Computed values

r2SCAN+rVV10 gives the band of the rock of CH3 bonded to Si (the 3rd highest in wavenumber of 3 such; one mode per cell) at the reacting site after the step O-H* + SiMe3(NMe2) → O-SiMe3* + HNMe2 on alpha-quartz SiO2(0001) carrying 9.7 geminal silanols per square nanometre (1.4 nm² per periodic cell) (remark: such values missed their lab check in r2SCAN+rVV10; the product may have lower forms) a harmonic wavenumber of 667 cm-1 and a harmonic wavenumber with D in place of H of 502 cm-1.